Calculated properties

vacancy-compensated Y-doped Pca2₁ HfO₂ (Y on 6.25% of cation sites, vacancies on 1.56% of O sites) with the dopants filling adjacent cation planes normal to b in turn, Hf₃₀Y₂O₆₃ periodic cell, no epitaxial constraint, relaxed lattice | r²SCAN+rVV10 | average dynamical charge of Y, Born (transverse) 3.96 e | average dynamical charge of Hf, Born (transverse) 5.17 e | average dynamical charge of O, Born (transverse) -2.59 e